Computed values

compound	space group	functional	result
Rb3AuSn4	Pmmn	DFT (r2SCAN)	calculated VBM–CBM gap 0.79 eV
NbSi	Cmcm, #63	DFT (r2SCAN)	calculated density 6.55 g cm⁻³; cohesive energy of the solid 6.15 eV/atom; Fermi-level density of states 0.521 per eV per atom